DFT results

## Nb2Fe [I4/mmm, No. 139], neutral vacant Nb site, periodic cell with 27 atoms
GGA-PBEsol results
mean outward relaxation of the nearest neighbours around the defect: -0.053 Å
maximum host-atom displacement: 1.423 Å